1. ZnAlAsS (R3m): Boltzmann equation in r2SCAN ratio of maximum to minimum directional lattice thermal conductivity at room temperature from the Boltzmann transport equation with the r2SCAN functional 1.00, κ<sub>lat</sub> along the lowest-conductivity axis (T = 300 K, BTE, r²SCAN) 17.53 W/m·K, mean fractional phonon linewidth ⟨Γ/ω⟩ at room temperature from r²SCAN 1.0 %, orientation-averaged phonon thermal conductivity at room temperature from r²SCAN Boltzmann transport calculations 17.55 W/m·K